Simulation summary

crystal	symmetry	method	result
monoclinic ThPt₂Sn₂	P2₁/m, monoclinic	r2SCAN	cell volume per atom 22.4 Å³ per atom
orthorhombic Fe₃O₄	Imma, orthorhombic	r²SCAN+U+rVV10	calculated energy gap 0.43 eV